When Pt6 cluster adsorbed on the bare TiN(111) surface with Ti termination (unreacted with the surface) is calculated with PBEsol (remark: the same calculation in r2SCAN+rVV10 missed its lab check; a larger cell may hold a lower, longer shape; the slab's magnetism may be an artefact), the energy of the heaped or upright form less the flat-lying form is 2.73 eV.
We ran PBEsol on Ir_4/β-Si3N4(10-10) with surface NH2 and NH densities of 4.5 and 4.5 nm⁻², respectively (unreacted with the surface) (remark: the same calculation in r2SCAN+rVV10 missed its lab check; may include a change of the surface itself; an atom lies within the surface; a lower flat form between the capping groups may have been missed; rests on an intact structure that is metastable against reacting with the surface) and found that its energy of the heaped or upright form less the flat-lying form is -0.91 eV.